Calculated properties

At the rev-vdW-DF2 level, inward migration of atomic fluorine at the (0001) surface of ruthenium (the most weakly bound atom of an adsorbed layer of 5.2 F atoms/nm² (3 per cell), with the others left on the surface, from its most stable site on the surface to that 2.15 to 4.3 Å deep) (remark: not checked against measurements; the saddle leads to a state with a displaced host atom; the saddle leads to a state with another adatom moved) shows an Ea (overall, without ZPE) of 7.82 eV, a ΔE_ZPE (transition state minus initial state) of 0.03 eV and a preexponential factor A at 300 °C of 5.1e+11 s⁻¹.
According to BEEF-vdW on rescaled rev-vdW-DF2 geometries, inward diffusion of N at the Si/Ti-terminated Ti5Si3(0001) surface (2.1 N atoms/nm², from its most stable site on the surface to that up to 2.15 Å deep) (remark: not checked against measurements) has an Ea (overall, without ZPE) of 0.56 eV.
According to rev-vdW-DF2, inward diffusive transport of N at the mixed Al–Ni termination of NiAl(110) (N overlayer of areal density 10.0 nm⁻² (7 atoms per cell), most weakly held atom penetrating from its optimal site on the surface to its optimal site no more than 2.15 Å beneath it, remainder left adsorbed) (remark: not checked against measurements; the layer reconstructs the surface, and other reconstructions may be lower; metastable, as a structure with a displaced host atom lies over 1 eV lower) has an Ea (overall, without ZPE) of 1.60 eV, a ΔE_ZPE (transition state minus initial state) of -0.02 eV and a preexponential factor A at 300 °C of 5.6e+12 s⁻¹.
At the ωB97M-V//r2SCAN+rVV10 level, the reaction O-H* + Hf(NEtMe)4 → O-Hf(NEtMe)3* + HNEtMe (first ligand exchange) on hydroxylated monoclinic ZrO2(-111) with 2.3 terminal OH, 2.3 bridging OH and 2.3 H2O per nm² (A = 1.33 nm² per surface cell) (remark: r2SCAN+rVV10 missed its lab check on barriers; a higher saddle may lie on the way; the path ends above the lowest product, and the step's own rise may be far lower; the saddle covers only a later part of the step) shows an energetic span δE, max(Ej − Ei) with state j after state i, desorption included of 0.64 eV.
According to RPBE//r2SCAN+rVV10, the reaction O-H* + O-Hf(NMe2)3* → (O)2Hf(NMe2)2* + HNMe2 (later ligand exchange; following O-H* + Hf(NMe2)4 → O-Hf(NMe2)3* + HNMe2; the grafted Hf is bonded to one O and one OH of the surface) on amorphous Ta2O5 surface with an OH density of 4.7 nm⁻² (A = 1.27 nm² per surface cell) (remark: r2SCAN+rVV10 missed its lab check on barriers; one patch of a glass that a learned potential made; the path ends above the lowest product, and the step's own rise may be far lower; the starting surface has a lower form) has an energetic span δE, max(Ej − Ei) with state j after state i, desorption included of 1.08 eV.
At the HSE06-D3(BJ)//r2SCAN+rVV10 level, the etch step (*NH)Si(CH3)3 + HF(g) + H2O(g) → *NH2 + H2O(g) + SiF(CH3)3(g) (HF breaking the last Si-N back bond, with H2O as the proton's relay) on α-cristobalite SiO2 cut along the (101) plane and hydroxylated to 4.9 Q³ Si–OH groups per nm² (simulation cell of 1.63 nm²) (remark: r2SCAN+rVV10 missed its lab check on barriers; a better way to the gas may need less) shows a maximum energy increase from any state to any later state along the reaction path, counting desorption of 1.21 eV.
According to HSE06-D3(BJ)//r2SCAN+rVV10, the etch step (*N)SiF3 + HF(g) + HF(g) → *NH + HF(g) + SiF4(g) (HF breaking the last Si-N back bond, with a second HF as the proton's relay; once the site has reacted with 2 HF) on amorphous Si3N4 with NH2 and NH surface densities of 4.3 and 4.3 nm⁻² (reacting Si initially has nearest neighbors F at 1.57, 1.58 and 1.59 Å and N at 1.68 Å and loses its bond to the one at 1.68 Å, 1.16 nm² cell) (remark: r2SCAN+rVV10 missed its lab check on barriers; a barrierless path may exist; a better way to the gas may need less; a higher saddle may lie on the way; a proton is already shared or passed in the adsorbed state; its edge-sharing tetrahedra may be unusually reactive; one patch of a glass that a learned potential made; one site of one small amorphous model; the reference surface relaxed to a lower form; the saddle covers only a later part of the step; the surface is metastable, as it has a lower form) has a maximum energy increase from any state to any later state along the reaction path, counting desorption of 1.28 eV.
According to rev-vdW-DF2, H diffusing outward at the Pt(111) surface (least strongly bound atom of the H adlayer (10.6 nm⁻², 5 per cell), from its lowest-energy site within 2.15 Å below the surface to its lowest-energy adsorption site, other adatoms remaining on the surface) (remark: not checked against measurements) has an Ea (overall, without ZPE) of 0.13 eV, a ΔE_ZPE (transition state minus initial state) of -0.01 eV and a preexponential factor A at 300 °C of 8.4e+12 s⁻¹.
At the RPBE//r2SCAN+rVV10 level, the ligand transfer F* + Al(CH3)3 → CH3* + AlF(CH3)2, which hands CH3 to a top Hf atom (originally bonded to 6 F; already with 2 CH3 in place of as many F) on (100) facet of HfF4 (surface area of 1.52 nm² per cell) (remark: r2SCAN+rVV10 missed its lab check on barriers; a higher saddle may lie on the way; a lower path may exist; the barrier may be largely the molecule's release from another site; the ligand ends on another atom; the product has a lower form; the saddle covers only part of the step; the saddle may be that of another motion) shows a highest overall barrier between any state and a later state, with the desorption step counted of 1.83 eV.
According to RPBE//r2SCAN+rVV10, the ligand transfer F* + SiBr(CH3)3 → Br* + SiF(CH3)3, which hands Br to a top La atom (originally bonded to 9 F) on (0001) facet of LaF3 (surface area of 1.33 nm² per cell) (remark: r2SCAN+rVV10 missed its lab check on barriers; a more strongly bound state lies off this path; includes a rearrangement after desorption) has a highest overall barrier between any state and a later state, with the desorption step counted of 1.52 eV.
According to rev-vdW-DF2, N in-diffusion at the Si/Ti-terminated C54-TiSi2(131) surface (axes a < b < c, the most weakly bound atom of an adsorbed layer of 9.5 N atoms/nm² (7 per cell), with the others left on the surface, from its most stable site on the surface to that up to 2.15 Å deep) (remark: not checked against measurements; the layer reconstructs the surface, and other reconstructions may be lower; a lower route may have been missed) has an Ea (overall, without ZPE) of 1.66 eV, a ΔE_ZPE (transition state minus initial state) of -0.03 eV and a preexponential factor A at 300 °C of 7.2e+12 s⁻¹.
According to BEEF-vdW on rescaled rev-vdW-DF2 geometries, outward diffusion of O at the Mo/Si-terminated tetragonal MoSi2(110) surface (1.9 O atoms/nm², from its most stable site up to 2.15 Å deep to that on the surface) (remark: not checked against measurements; a host atom moved far off its site) has an Ea (overall, without ZPE) of 0.00 eV.